Within r²SCAN+rVV10, C<sub>26</sub>H<sub>32</sub>F<sub>2</sub>S<sub>2</sub> [No. 2] is found to have a stiffness coefficient c<sub>44</sub> of 4.2 GPa, a stiffness coefficient c<sub>55</sub> of 7.5 GPa, a stiffness coefficient c<sub>66</sub> of 3.3 GPa, a stiffness coefficient c<sub>14</sub> of -0.3 GPa, a stiffness coefficient c<sub>15</sub> of -0.2 GPa and a stiffness coefficient c<sub>16</sub> of 0.3 GPa.

Na<sub>4</sub>UO<sub>2</sub>(CO<sub>3</sub>)<sub>3</sub> [No. 9] was studied in HSE, where its calculated min. direct gap equals 4.25 eV, its calculated fundamental gap including spin–orbit effects equals 4.02 eV and its calculated SOC-corrected minimum direct gap equals 4.02 eV.